| compound | symmetry | theory | free f ion's effective moment at 300 K [μB] |
|---|---|---|---|
| KEuTi2O6 | Cm | the free ion's multiplets | 3.1 |
| LiEuS2 | R-3m | the free ion's multiplets | 3.1 |
| BaEu₂ZnO₅ | Immm, No. 71 | the free ion's multiplets | 3.1 |
| Ce3Au3Sb4 | I-43d | the free ion's multiplets | 2.6 |
| SmGa₃Al | I4̄m2, No. 119 | the free ion's multiplets | 1.6 |
| EuHf(BO3)2 | R-3 | the free ion's multiplets | 7.9 |
| YbSbO₄ | Cmmm, No. 65 | the free ion's multiplets | 4.5 |
| Heusler SmAg₂In | - | the free ion's multiplets | 1.6 |
| YbBi₂O₄Br | P4/mmm, No. 123 | the free ion's multiplets | 4.5 |
| UBe2C2 | P-3m1 | the free ion's multiplets | 3.7 |
| YbBeGe | P4/nmm, No. 129 | the free ion's multiplets | 0.00 |
| C15 EuIr₂ | - | the free ion's multiplets | 3.1 |